Task: estimate the r2SCAN result for Li2NiRh5B2 (P4/mbm).
Answer: volume per atom 12.0 A^3/atom

Task: estimate the r2SCAN+rVV10 result for LiCdBi (F-43m).
Answer: volume per atom 26.4 A^3/atom

Task: estimate the HSE06 result for Fe2VO5 (C2/c).
Answer: volume per atom 12.2 A^3/atom

Q: What does r2SCAN give for LaYIrO5 (P2/m)?
A: The volume per atom is 14.3 A^3/atom.